DFT results

crystal, symmetry, method, states at the Fermi level per eV per atom of its element (Ti 3d), states at the Fermi level per eV per atom of its element (Fe 3d), states at the Fermi level per eV per atom of its element (Pd 4d)
TiFe4Pd, F-43m, DFT (r2SCAN), 1.21, 0.71, 0.46